Calculated properties

With r2SCAN ΔSCF on r2SCAN+rVV10 geometries, we obtain for a Si atom (in SiH3; bonded to 3 H, and to Co of the surface) of reacted Si2H6 (split into SiH3 (on Co) and SiH3 (on Co and Si)) on pristine CoSi₂(111) terminated by a complete Si–Co–Si triple layer (θ = 0.91 nm⁻²) (remark: not checked against measurements; other products may be lower) a vacuum-referenced Si 2p3/2 binding-energy shift (work function of the adsorbate-free surface added) vs. gas-phase Si₂H₆ (Si bonded to 3 H and Si) of -2.05 eV, an initial-state contribution to the Si 2p3/2 core-level shift relative to Si bonded to 3 H and Si in gas-phase Si₂H₆ (work function of the adsorbate-free surface added) of 0.62 eV and a final-state relaxation component of the Si 2p3/2 chemical shift referenced to Si bonded to 3 H and Si in the free Si₂H₆ molecule after adding the work function of the surface without the adsorbate of -2.67 eV. Calculations on a Si atom (bonded to 2 H and 2 Cl) of intact adsorbed SiH2Cl2 on bare (0001) surface of α-Al₂O₃ (θ = 0.73 nm⁻²) with r2SCAN ΔSCF on r2SCAN+rVV10 geometries (remark: not checked against measurements; at best metastable, as a reacted form is lower) yield a Si 2p3/2 core-level shift (CLS) referenced to Si with 2 H and 2 Cl neighbors in the free SiH₂Cl₂ molecule of -0.25 eV, an initial-state ΔBE of Si 2p3/2 (reference: Si bonded to 2 H and 2 Cl in SiH₂Cl₂ vapor) of 0.88 eV and a Si 2p3/2 XPS shift, final-state part (ref. Si bonded to 2 H and 2 Cl in SiH₂Cl₂ gas) of -1.13 eV. With r2SCAN ΔSCF on r2SCAN+rVV10 geometries, we obtain for a Si atom (in C3H9OSi; bonded to O and 3 C) of reacted SiMe3(OMe) (split into C3H9OSi (on Si) and CH3 (on Si)) on bare Si(100) in the p(2×2) buckled-dimer reconstruction (θ = 0.85 nm⁻²) (remark: not checked against measurements; other products may be lower) a core-level Si 2p3/2 binding-energy shift (relative to Si bonded to O and 3 C in gaseous SiMe3(OMe)) of -0.35 eV, an initial-state part of the Si 2p3/2 shift (relative to Si bonded to O and 3 C in gaseous SiMe3(OMe)) of 1.09 eV and a final-state (screening) part of the Si 2p3/2 shift (relative to Si bonded to O and 3 C in gaseous SiMe3(OMe)) of -1.44 eV. Calculations on a Si atom (in C6H18N3Si; bonded to 3 N, and to O of the surface) of reacted SiH(NMe2)3 (split into C6H18N3Si (on O and Zn) and H (on Ga)) on pristine surface of amorphous InGaZnO₄ (θ = 0.86 nm⁻²) with r2SCAN ΔSCF on r2SCAN+rVV10 geometries (remark: not checked against measurements; one small patch, and a learned potential made the glass; other products may be lower) yield a core-level Si 2p3/2 binding-energy shift (relative to Si bonded to H and 3 N in gaseous SiH(NMe2)3) of 1.32 eV, an initial-state part of the Si 2p3/2 shift (relative to Si bonded to H and 3 N in gaseous SiH(NMe2)3) of 2.23 eV and a final-state (screening) part of the Si 2p3/2 shift (relative to Si bonded to H and 3 N in gaseous SiH(NMe2)3) of -0.91 eV. Calculations on a Si atom (in Cl4Si2; bonded to 3 Cl and Si) of the adsorbed product of the step O-H* + O-Si(SiCl3)Cl2* → (O)2Si(SiCl3)Cl* + HCl (earlier: Si2Cl6 binds at O-H and loses Cl as HCl; SiCl3 = trichlorosilyl) on am-SiO₂ with a surface OH concentration of 4.1 per nm² (θ = 0.69 nm⁻²) with PBEsol ΔSCF on r2SCAN+rVV10 geometries (remark: not checked against measurements; one small patch, and a learned potential made the glass; the surface is metastable, as it has a lower form; the product may have lower forms) yield a BE(Si 2p3/2) − BE(Si 2p3/2, Si bonded to 3 Cl and Si in Si₂Cl₆ gas) of -0.79 eV. With PBEsol ΔSCF on r2SCAN+rVV10 geometries, we obtain for a Si atom (bonded to O and 3 C) of intact adsorbed SiMe3(OMe) on bare Mo(110) slab (θ = 0.89 nm⁻²) (remark: not checked against measurements; the hole is probably overscreened in this small cell) a core-level Si 2p3/2 binding-energy shift (relative to Si bonded to O and 3 C in gaseous SiMe3(OMe), after adding the adsorbate-free surface's work function) of 0.04 eV. Calculations on a Si atom (in C6H15O3Si; bonded to 3 O, and to N of the surface) of the adsorbed product of the step N-H* + Si(OEt)4 → N-Si(OEt)3* + EtOH on β-Si3N4(0001) with 6.0 NH2 and 6.0 NH per nm² (coverage 0.67 per nm²) with PBEsol ΔSCF on r2SCAN+rVV10 geometries (remark: not checked against measurements; the product may have lower forms) yield a core-level Si 2p3/2 binding-energy shift (relative to Si bonded to 4 O in gaseous Si(OEt)4) of -1.45 eV. Calculations on a Si atom (in H7NSi3; bonded to 2 H and N, and to 2 W of the surface; Si-N 1.83 Å, Si-surface W 2.51 to 2.70 Å) of reacted trisilylamine (split into H8NSi3 (on W) and H (on W)) on bare W(110) slab (θ = 0.88 nm⁻²) with RPBE ΔSCF on r2SCAN+rVV10 geometries (remark: not checked against measurements; other products may be lower) yield a ΔEB(Si 2p3/2) relative to Si bound to 3 H and N in gaseous SiH₃(NSi₂H₆), after adding the work function Φ of the adsorbate-free surface of -2.28 eV. Calculations on a Si atom (in C2H6NSi; bonded to N, and to 3 Ru of the surface) of reacted SiH3(NMe2) (split into C2H7NSi (on Ru) and 2 × H (on Ru)) on Ru(0001) slab with an ordered (2×2) overlayer of O adatoms in threefold hcp positions (¼ monolayer) (θ = 0.99 nm⁻²) with r2SCAN ΔSCF on r2SCAN+rVV10 geometries (remark: not checked against measurements; other products may be lower) yield a core-level Si 2p3/2 binding-energy shift (relative to Si bonded to 3 H and N in gaseous SiH3(NMe2), after adding the adsorbate-free surface's work function) of -1.72 eV, an initial-state part of the Si 2p3/2 shift (relative to Si bonded to 3 H and N in gaseous SiH3(NMe2), after adding the adsorbate-free surface's work function) of 1.73 eV and a final-state (screening) part of the Si 2p3/2 shift (relative to Si bonded to 3 H and N in gaseous SiH3(NMe2), after adding the adsorbate-free surface's work function) of -3.45 eV. With r2SCAN ΔSCF on r2SCAN+rVV10 geometries, we obtain for a Si atom (in Cl5Si2; bonded to 2 Cl and Si, and to O of the surface) of reacted Si2Cl6 (split into Cl5Si2 (on Hf and O) and Cl (on Hf)) on hydroxylated monoclinic HfO₂ (1̄11) facet with 2.3 terminal OH and 2.3 μ-OH groups per nm² (θ = 0.76 nm⁻²) (remark: not checked against measurements; other products may be lower) a BE(Si 2p3/2) − BE(Si 2p3/2, Si bonded to 3 Cl and Si in Si₂Cl₆ gas) of -2.06 eV, an initial-state contribution to the Si 2p3/2 core-level shift relative to Si bonded to 3 Cl and Si in gas-phase Si₂Cl₆ of -1.05 eV and a final-state contribution to the Si 2p3/2 core-level shift relative to Si bonded to 3 Cl and Si in gas-phase Si₂Cl₆ of -1.01 eV. With HSE06 ΔSCF on r2SCAN+rVV10 geometries, we obtain for a Si atom (in C4H12NSi; bonded to 2 C and N, and to N of the surface) of reacted SiMe3(NMe2) (split into C4H12NSi (on Al and N) and CH3 (on Al)) on bare, unpassivated (101̄0) AlN (θ = 1.08 nm⁻²) (remark: not checked against measurements; other products may be lower) a ΔBE(Si 2p3/2) vs. Si bonded to N and 3 C in Me3SiNMe2(g) of 0.43 eV. Calculations on a Si atom (in C4H12NSi; bonded to 2 H and N, and to O of the surface) of the adsorbed product of the step O-H* + SiH2(NEt2)2 → O-SiH2(NEt2)* + HNEt2 on hydroxylated monoclinic ZrO2(-111), with 4.5 bridging OH per nm² (coverage 0.75 per nm²) with HSE06 ΔSCF on r2SCAN+rVV10 geometries (remark: not checked against measurements; the product may have lower forms) yield a core-level Si 2p3/2 binding-energy shift (relative to Si bonded to 2 H and 2 N in gaseous SiH2(NEt2)2) of 0.01 eV.